rock-salt lanthanum monoantimonide, -2% equibiaxial strain in (001) by vdW-DF2 -> density of states within about 0.2 eV of the Fermi level 0.108 states/eV per atom, energy relative to the unstrained cell 10.99 meV/atom, mean in-plane stress, positive in tension -2.466 GPa